Within r²SCAN+rVV10, the band of the Si-O stretch of O bonded to Mo and Si (mixed with the bend of OH bonded to Si; one mode per cell) at the reacting site before the step O-Mo(NMe2)3* → O-MoH(NMe2)2* + MeN=CH2 (earlier: Mo(NMe2)4 binds at O-H and loses NMe2 as HNMe2) on α-cristobalite SiO2(101) surface with 4.9 single silanol groups per nm² (1.6 nm² cell) (remark: such values missed their lab check in r2SCAN+rVV10) is found to have an ω_harm of 1059 cm⁻¹.

A gain peak (mostly the symmetric C-H stretch of CH3 bonded to C; the lower in wavenumber of 2 such) in the infrared difference spectrum (after less before, reacting groups only, field normal to the surface, 20 cm-1 line width) of the step O-H* + GaEt3 → O-GaEt2* + C2H6 on OH-covered monoclinic HfO2(-111) (2.3 terminal OH nm⁻², 2.3 bridging OH nm⁻²) (1.3 nm² cell) was studied in r²SCAN+rVV10 (remark: such values missed their lab check in r2SCAN+rVV10; the product may have lower forms), where its ω_harm equals 2960 cm⁻¹.